First-principles data

Formula & Symmetry & Case & Functional & Remark & Lattice thermal conductivity (LTC) with 1 × 10^17 defects/cm^3 at T = 300 K [W/(m·K)] & Phononic thermal conductivity at 300 K with 1 × 10¹⁸ defects per cubic centimeter [W/(m·K)] & Lattice thermal conductivity at 300 K for a defect concentration of 1 × 10¹⁹ cm⁻³ [W/(m·K)] & 300 K lattice thermal conductivity at a defect density of 1E20 cm-3 [W/(m·K)] & Phonon heat conductivity for 1 × 10²¹ defects per cubic centimeter at 300 K [W/(m·K)] \\
\hline
GaInZnO4 & R3m, #160 & Y on the Zn site, ordered structure, charge state +1, phonon-carrier scattering neglected, directionally averaged & HSE06 (partly with r²SCAN force constants) + T-matrix and Boltzmann transport & the same calculation in r2SCAN missed its lab check on dopants that give free carriers; the defect's scattering is probably a little low; the real, disordered material conducts heat much less well & 25.4 & 25.3 & 24.7 & 21.2 & 12.9 \\